{"compound": "TiZnCl6", "space_group": "Fm-3m", "method": "PET-MAD-S 1.6 (machine-learned potential)", "longitudinal speed of sound in a polycrystal [km/s]": 5.408, "transverse speed of sound in a polycrystal [km/s]": 2.833, "elastic Debye temperature [K]": 313.2}
{"compound": "RuCoTi2Si2", "space_group": "R3m", "method": "vdW-DF-cx", "computed band gap [eV]": 0.00}
{"compound": "CaO6Br2", "space_group": "C2/c", "method": "HSE06+BSE", "binding energy of the lowest direct exciton [eV]": 1.449, "energy of the lowest bright exciton [eV]": 4.167, "refractive index at 589 nm with excitons": 1.933}
{"compound": "CdTa2O6 (cadmium metatantalate)", "space_group": "P42/mnm", "method": "MACE-MPA-0 (machine-learned potential)", "volume [Å³/atom]": 12.8}
{"compound": "YSb2", "space_group": "P4/nmm", "method": "PET-OMat-S (machine-learned potential)", "volume [Å³/atom]": 27.9}
{"compound": "ordered Ti0.5Zr0.5WC2", "space_group": "P2/m", "method": "DFT (r2SCAN)", "density of states within about 0.2 eV of the Fermi level [states/eV per atom]": 0.283, "shear modulus (Hill average) [GPa]": 217.7, "Young's modulus (Hill average) [GPa]": 529.8, "Poisson's ratio (Hill average)": 0.217, "longitudinal speed of sound in a polycrystal [km/s]": 7.538, "transverse speed of sound in a polycrystal [km/s]": 4.534}
{"compound": "HfRb2Cl4Br2", "space_group": "C2/m", "system": "constrained to the Cs2HfCl4Br2 lattice", "method": "hybrid DFT (HSE06)", "computed smallest direct gap [eV]": 5.085}
{"compound": "SnBa2Te3", "space_group": "P-3m1", "method": "DFT-LDA", "bulk modulus [GPa]": 43}
{"compound": "Al5Ag4Ni", "space_group": "P3m1", "system": "(0001) plane strained biaxially by -1%", "method": "DFT (PBEsol)", "volume [Å³/atom]": 15.3}
{"compound": "Ru2O3 (diruthenium trioxide)", "space_group": "Cmcm", "method": "hybrid DFT (HSE06)", "computed band gap [eV]": 0.00}
{"compound": "InSbSe3", "space_group": "P3m1", "method": "rVV10", "remark": "doubtful", "hole mass (harmonic mean over directions) [m_e]": 0.457}
{"compound": "AlBiS", "space_group": "Cmc21", "system": "-3% biaxial strain in the (001) plane, other dimensions held", "method": "hybrid DFT (HSE06)", "computed band gap [eV]": 0.00}
{"compound": "AlRu4Nb2Ti", "space_group": "R-3m", "method": "DFT (r2SCAN)", "lattice constant a [Å]": 4.368, "lattice constant c [Å]": 21.53, "density [g/cm³]": 9.314, "mean distance to the nearest neighbour [Å]": 2.669}
{"compound": "Ru3AgNiRh", "space_group": "Amm2", "method": "vdW-DF", "density of states within about 0.2 eV of the Fermi level [states/eV per atom]": 1.588}
{"compound": "C3H3IN2O3", "space_group": "P21/m", "method": "optB88-vdW", "computed smallest direct gap [eV]": 2.836}
{"compound": "ordered Ga0.25Al0.75P0.75Sb0.25", "space_group": "R3m", "method": "HISS+SOC", "computed smallest direct gap [eV]": 1.403, "hole mass (harmonic mean over directions) [m_e]": 0.271, "shear modulus (Hill average) [GPa]": 50.07, "Young's modulus (Hill average) [GPa]": 125.4, "elastic constant C11 [GPa]": 158.5, "elastic constant C12 [GPa]": 50.62}
{"compound": "Ga2Mn2Si", "space_group": "P-3m1", "system": "(0001) plane strained biaxially by -2%", "method": "DFT (PBEsol)", "density of states within about 0.2 eV of the Fermi level [states/eV per atom]": 0.640, "spin polarisation near the Fermi level [%]": 21.97, "largest spin moment on one atom [μB]": 1.688, "magnetocrystalline anisotropy (positive for an easy axis) [meV/atom]": 0.138, "magnetocrystalline anisotropy per volume (positive for an easy axis) [MJ/m³]": 1.664, "orbital moment of the most magnetic element [μB]": 0.025}
{"compound": "TiSnSe4", "space_group": "P-42c", "method": "rSCAN", "density of states within about 0.4 eV of the Fermi level [states/eV per atom]": 0.171}
{"compound": "YSeS", "space_group": "Cm", "method": "DFT (r2SCAN)", "hole mass (harmonic mean over directions) [m_e]": 0.865}
{"compound": "C13H11Br2N2Sb", "space_group": "Cm", "method": "DFT (r2SCAN)", "remark": "doubtful", "mean electron effective mass [m_e]": 3.57}
{"compound": "PdMoWV", "space_group": "I4mm", "method": "DFT (r2SCAN)", "formation energy [eV/atom]": -0.04}
{"compound": "Cu2ZnSiS4 (CZSiS)", "space_group": "Pc", "system": "(001) plane strained biaxially by -1.5%", "experiment": "unstrained Cu2ZnSiS4 (α, orthorhombic): band gap 3.25 eV", "method": "GW (G0W0@r²SCAN)", "computed band gap [eV]": 2.74}
{"compound": "Pd2F5", "space_group": "C2/c", "method": "PET-OMat-S (machine-learned potential)", "remark": "without LO-TO splitting", "highest zone-center phonon frequency [cm-1]": 440}
{"compound": "Ti2ScKO6", "space_group": "P4/mmm", "system": "P = 6 GPa", "method": "MACE-MPA-0 (machine-learned potential)", "volume [Å³/atom]": 11.2}
{"compound": "RbF (rubidium fluoride)", "space_group": "Fm-3m", "system": "constrained to the CsF lattice", "experiment": "unstrained RbF (Fm-3m): band gap 10.4 eV", "method": "AM05", "computed band gap [eV]": 4.98}
{"compound": "MnSr2Br6", "space_group": "R-3", "method": "Hartree-Fock", "largest spin moment on one atom [μB]": 4.741}
{"compound": "FeWV6", "space_group": "Amm2", "method": "hybrid DFT (HSE06)", "computed band gap [eV]": 0.00}
{"compound": "CoCdMgAs2O8", "space_group": "P1", "system": "(001) plane strained biaxially by +0.8%", "method": "AM05", "net magnetic moment [μB/atom]": 0.23}
{"compound": "Y3AsS", "space_group": "P21/m", "method": "PET-MAD-S 1.6 (machine-learned potential)", "lowest optical phonon at the zone centre (negative if imaginary) [cm⁻¹]": 72.74}
{"compound": "Al7Cu4Co", "space_group": "Cmm2", "system": "P = 16 GPa", "method": "DFT (r2SCAN)", "density of states within about 0.4 eV of the Fermi level [states/eV per atom]": 0.344}
{"compound": "CoPd4Zn", "space_group": "P4/mmm", "method": "PET-OMat-S (machine-learned potential)", "lowest optical phonon at the zone centre (negative if imaginary) [cm⁻¹]": 76.71}
{"compound": "Al10WNb", "space_group": "P312", "method": "hybrid DFT (HSE06)", "formation energy [eV/atom]": -0.23}